DFT results

Crystal & Space group & expt. & Method & Computed bandgap energy [eV] \\
\hline
Na23In(CN2)12 & Cm & - & DFT-HSE06 & 3.73 \\
MgO & Fm-3m & band gap = 7.8 eV (direct) & DD-RSH-CAM & 8.57 \\